Computed values

Formula & System & Method & Remark & Isotropic In-115 hyperfine coupling of the atom with the most spin (charge state +2) [MHz] \\
\hline
Ga-vacancy defect near the interface of a pseudomorphically strained In$_{0.5}$Ga$_{0.5}$As epilayer on InP(001) & 2.3 Å deep in In$_{0.5}$Ga$_{0.5}$As, measured from interface 1, 4-fold coordinated by As & hybrid DFT (HSE06) & one site in one model; the defect moves or rebonds away from this site; this method missed its lab check & 780.8 \\
interstitial In near the interface of amorphous SiO$_2$ on amorphous InGaZnO$_4$ (model 2) & 0.6 Å from interface 1 in a-SiO$_2$, bonded to 6 O for q = +3 and to 6 O for q = +1 & hybrid DFT (HSE06) & one site in one model; this method missed its lab check & 11340.5 \\